crystal	symmetry	case	theory	remark	EA [eV]
monoclinic Mo3S2Se3Te	Cm, monoclinic	2D sheet, layer count 1	r²SCAN+D3(BJ)	doubtful	3.64